DFT results

* BaSrCa2O4 in Cmmm: r2SCAN meta-GGA (remark: doubtful: the cell and its end members may not have kept one structure) energy of mixing from BaSr3O4 and BaCa3O4 in the Cmmm structure 50.11 meV/atom